CH adsorbed on the Si-terminated (10-11) surface of hexagonal MoSi<sub>2</sub> / r2SCAN+rVV10//rev-vdW-DF2 (remark: the same calculation in rev-vdW-DF2 missed its lab check) / reaction energy of formation from gaseous CH<sub>4</sub> and gaseous H<sub>2</sub> 0.98 eV
TaI adsorbed on Al-terminated Al3Ta(110) / rev-vdW-DF2 (remark: this method missed its lab check) / formation energy referenced to solid Ta and gas-phase HI and H<sub>2</sub> -0.24 eV
O_i in a-In-Ga-Zn-O (In:Ga:Zn = 10:1:1), at a site where it rests at charge 0 as a peroxide ion, with O bonded to In at 2.29 Å, In at 2.37 Å, and O bonded to Zn at 2.07 Å, In at 2.18 Å, In at 2.30 Å, Fermi level at the conduction band minimum, against ½O2 / DD-PBE0 (remark: a learned potential made the glass; not checked against measurements, and a related check on crystals missed; a single hole may be bound too weakly; one site in one model) / E^f (q = -1) 0.17 eV
single N-for-O substitution in an amorphous InGaZnO<sub>4</sub> model obtained by cooling at 3 K ps⁻¹, on a threefold O site with Ga neighbors at 1.89, 1.89 and 1.92 Å in the pristine host, Fermi energy at the conduction band edge, with respect to ½N<sub>2</sub> and ½O<sub>2</sub> / HISS (remark: a learned potential made the glass; not checked against measurements, and a related check on crystals missed; one site in one model; includes a lasting rearrangement of the glass) / E^f (q = +1) 5.59 eV
interstitial O in amorphous In-Ga-Zn oxide (In:Ga:Zn = 2:1:2), at a site where it rests at charge 0 as a peroxide ion, with O bonded to Ga at 1.98 Å, In at 2.24 Å, and O bonded to Zn at 1.95 Å, Zn at 1.99 Å, Fermi level at the conduction band minimum, against ½O2 / HSE06 (relaxed in HSE06) (remark: a learned potential made the glass; not checked against measurements, and a related check on crystals missed; one site in one model) / E^f (q = 0) 0.83 eV / E^f (q = -2) -0.91 eV
a-InGaZnO (In:Ga:Zn = 2:3:1) with one O atom replaced by N, original O coordination: 1 Ga at 1.91 Å, 2 Zn at 1.95 and 1.98 Å, 1 In at 2.20 Å, electron chemical potential at the CBM, referred to half a molecule each of N<sub>2</sub> and O<sub>2</sub> / r2SCAN meta-GGA (remark: a learned potential made the glass; not checked against measurements, and a related check on crystals missed; one site in one model) / E^f (q = -1) 3.61 eV
CH<sub>3</sub>CCCCH<sub>3</sub>/RuAl(100) (Al-terminated) / r2SCAN+rVV10//rev-vdW-DF2 (remark: the same calculation in rev-vdW-DF2 missed its lab check) / reaction energy of formation from gaseous CH<sub>4</sub> and gaseous H<sub>2</sub> 6.23 eV
single-atom vacancy on body-centred cubic W(310), larger supercell (156 sites), unreconstructed surface / r2SCAN meta-GGA (remark: not checked against measurements) / E<sub>f</sub> (relative to bulk) 0.24 eV
adsorbed OBO on Ru(0001) / RPBE//rev-vdW-DF2 (remark: the same calculation in rev-vdW-DF2 missed its lab check) / E<sub>f</sub> [H<sub>2</sub>O(g)/BH<sub>3</sub>(g)/H<sub>2</sub>(g) reference] -2.03 eV
an interstitial O2 molecule in amorphous In-Ga-Zn oxide (In:Ga:Zn = 4:1:1), mean over sites beside voids, Fermi level at the conduction band minimum, against O2 gas / DD-PBE0 (remark: a learned potential made the glass; not checked against measurements, and a related check on crystals missed; without dispersion) / E^f (q = 0) 1.09 eV / E^f (q = -1) 0.19 eV / E^f (q = -2) -0.48 eV
CH<sub>3</sub>N(CH<sub>3</sub>)CH<sub>2</sub>CNCH<sub>3</sub>/CoSi<sub>2</sub>(111) (Si-terminated) / r2SCAN+rVV10//rev-vdW-DF2 (remark: the same calculation in rev-vdW-DF2 missed its lab check) / E<sub>f</sub> [CH<sub>4</sub>(g)/NH<sub>3</sub>(g)/H<sub>2</sub>(g) reference] 4.55 eV
CH<sub>2</sub>CH on the silicon-terminated IrSi(011) surface, Miller index referred to axes b < a < c / rev-vdW-DF2 (remark: this method missed its lab check) / reaction energy of formation from gaseous CH<sub>4</sub> and gaseous H<sub>2</sub> 1.70 eV
AlCl2 adsorbed on the Al/Rh termination of RhAl(110) / optB88-vdW//rev-vdW-DF2 (remark: the same calculation in rev-vdW-DF2 missed its lab check) / formation energy referenced to solid Al and gas-phase HCl and H<sub>2</sub> -4.04 eV
an interstitial O2 molecule in amorphous In-Ga oxide (In:Ga = 1:1), at a site beside a void where it rests at charge 0 as a triplet O2 molecule, with O bonded to no metal, and O bonded to no metal, Fermi level at the conduction band minimum, against O2 gas / HSE06 hybrid DFT (remark: a learned potential made the glass; not checked against measurements, and a related check on crystals missed; without dispersion; one site in one model) / E^f (q = 0) 1.79 eV / E^f (q = -1) 0.89 eV / E^f (q = -2) 0.22 eV
N1 Ta2 in P-31m, No. 162, neutral Ta vacancy defect (Vac<sub>Ta</sub>), element-rich limits at μ<sub>i</sub> = μ<sub>i</sub>(pure element) or where a vacancy formation energy reaches zero, other compounds neglected / optB86b-vdW on r2SCAN geometries (remark: not checked against measurements) / defect formation energy (Ta-rich) 2.67 eV / defect formation energy (N-rich) 1.12 eV
missing oxygen atom near the interface of o-Hf<sub>0.5</sub>Zr<sub>0.5</sub>O<sub>2</sub>(100) on a-SiO<sub>2</sub>, 4.4 Å into the amorphous SiO2 from interface 1, at a site bonded to 2 Si, Fermi level at the VBM of orthorhombic Hf0.5Zr0.5O2, against O2 molecules / r2SCAN meta-GGA (remark: one site in one model; not checked against measurements) / defect formation energy E<sub>f</sub> for q = +1 2.53 eV / defect formation energy E<sub>f</sub> for q = 0 5.96 eV
BHOC(CH3)(CHC(CH3)(O)) adsorbed on Mo(110) / rev-vdW-DF2 (remark: this method missed its lab check) / formation energy w.r.t. BH<sub>3</sub>(g) + H<sub>2</sub>O(g) + CH<sub>4</sub>(g) + H<sub>2</sub>(g) 0.74 eV
CH<sub>2</sub>CCH on Si-terminated RhSi(011) in the MnP structure, indexed with b < a < c / r2SCAN+rVV10//rev-vdW-DF2 (remark: the same calculation in rev-vdW-DF2 missed its lab check) / reaction energy of formation from gaseous CH<sub>4</sub> and gaseous H<sub>2</sub> 3.84 eV
oxygen vacancy in amorphous indium–gallium–zinc oxide (In:Ga:Zn atomic ratio 1:1:4), mean across sites, E<sub>F</sub> at CBM, reservoir ½O<sub>2</sub> / HSE06 (relaxed in HSE06) (remark: a learned potential made the glass; not checked against measurements; some of its traps are shallow in r2SCAN, and may ionise in a larger cell) / E^f (q = 0) 3.52 eV
Ta(NH<sub>3</sub>)Br<sub>2</sub>(ads) on nitrogen-terminated ε-TaN(10-11) / optB88-vdW//rev-vdW-DF2 (remark: the same calculation in rev-vdW-DF2 missed its lab check; some starts fell apart, so it may be short-lived) / ΔE<sub>form</sub> (ref. Ta(s), HBr(g), NH<sub>3</sub>(g), H<sub>2</sub>(g)) -5.19 eV
CH<sub>3</sub>CH(CH<sub>2</sub>)CH<sub>3</sub> on Al-terminated θ-CuAl<sub>2</sub>(001) / optB88-vdW//rev-vdW-DF2 (remark: the same calculation in rev-vdW-DF2 missed its lab check) / reaction energy of formation from gaseous CH<sub>4</sub> and gaseous H<sub>2</sub> 1.87 eV
an O vacancy near the interface of HfO2/SiO2 on Si(001), 0.1 Å into the amorphous SiO2 from interface 2, the first interface of SiO2 with HfO2, at a site bonded to 2 Hf + 1 Si, Fermi level at the VBM of Si, against O2 molecules / HSE06 hybrid DFT (remark: one site in one model; not converged with the cell's size; not checked against measurements) / defect formation energy E<sub>f</sub> for q = +2 4.85 eV
NH<sub>2</sub> on Al/Ir-terminated IrAl(110) / rev-vdW-DF2 (remark: this method missed its lab check) / reaction energy of formation from gaseous NH<sub>3</sub> and gaseous H<sub>2</sub> -0.53 eV
O vacancy close to the GaN(0001)/Al<sub>2</sub>O<sub>3</sub> interface, 1.1 Å from the N-face GaN (000-1) interface (interface 2) into the amorphous Al<sub>2</sub>O<sub>3</sub>, bonded to 3 Al, E<sub>F</sub> at the GaN VBM, O<sub>2</sub>-molecule reservoir / HSE06 hybrid DFT (remark: one site in one model; a nearby site is lower; a lower state of another sort isn't counted; a lower structure may be missing; not checked against measurements) / defect formation energy E<sub>f</sub> for q = +2 3.21 eV
SiHF on the Ni/Si-terminated NiSi(010) surface (b < a < c setting) / rev-vdW-DF2 (remark: this method missed its lab check) / E<sub>f</sub> [HF(g)/SiH<sub>4</sub>(g)/H<sub>2</sub>(g) reference] -2.24 eV
H_i near the a-HfO<sub>2</sub>/a-InGa<sub>3</sub>Zn<sub>2</sub>O<sub>8</sub> interface, depth of 1.9 Å in amorphous InGa<sub>3</sub>Zn<sub>2</sub>O<sub>8</sub> from interface 2, 1 O neighbor(s) in charge state +1, 1 In neighbor(s) in charge state -1, E<sub>F</sub> = E<sub>VBM</sub> of a-InGa<sub>3</sub>Zn<sub>2</sub>O<sub>8</sub>, referenced to molecular H<sub>2</sub> / r2SCAN meta-GGA (remark: one site in one model; not checked against measurements) / defect formation energy E<sub>f</sub> for q = -1 3.15 eV
O_i in a-In-Ga-Zn-O (In:Ga:Zn = 1:2:1), at a site where it rests at charge 0 as a peroxide ion, with O bonded to Ga at 1.91 Å, Ga at 2.11 Å, and O bonded to Ga at 1.95 Å, Zn at 2.03 Å, Fermi level at the conduction band minimum, against ½O2 / HSE06 hybrid DFT (remark: a learned potential made the glass; not checked against measurements, and a related check on crystals missed; one site in one model) / E^f (q = 0) 0.75 eV
CH adsorbed on the Ir(111) surface precovered with 23.3 × 10^14 B atoms/cm², surface cell area 1.03 nm² / r2SCAN+rVV10//rev-vdW-DF2 (remark: the same calculation in rev-vdW-DF2 missed its lab check on clean surfaces; the surface itself rearranges; the layer rearranges into a lower form than its reference; the search may have missed a lower arrangement of the layer) / reaction energy of formation from gaseous CH<sub>4</sub> and gaseous H<sub>2</sub> -0.27 eV / change in E<sub>ads</sub> with respect to the pristine surface (positive = less strongly bound) -0.68 eV
SiHI adsorbate on the Si termination of TiSi(210) (axis convention b < c < a) / RPBE//rev-vdW-DF2 (remark: the same calculation in rev-vdW-DF2 missed its lab check) / E<sub>f</sub> [SiH<sub>4</sub>(g)/HI(g)/H<sub>2</sub>(g) reference] -0.98 eV
interstitial N<sub>2</sub> molecule in amorphous In-Ga-Zn oxide (In:Ga:Zn = 5:1:3), void-adjacent site average, E<sub>F</sub> = E<sub>CBM</sub>, vs. N<sub>2</sub>(g) / HSE06 (relaxed in HSE06) (remark: a learned potential made the glass; not checked against measurements; without dispersion) / E^f (q = 0) 1.56 eV
Ti(HI)NI<sub>3</sub> on N/Ti-terminated TiN(100) / r2SCAN+rVV10//rev-vdW-DF2 (remark: the same calculation in rev-vdW-DF2 missed its lab check) / ΔE<sub>form</sub> (ref. Ti(s), HI(g), NH<sub>3</sub>(g), H<sub>2</sub>(g)) -7.66 eV
CH3CCHCCH adsorbed on Si-terminated NiSi2(111) / RPBE//rev-vdW-DF2 (remark: the same calculation in rev-vdW-DF2 missed its lab check) / reaction energy of formation from gaseous CH<sub>4</sub> and gaseous H<sub>2</sub> 6.94 eV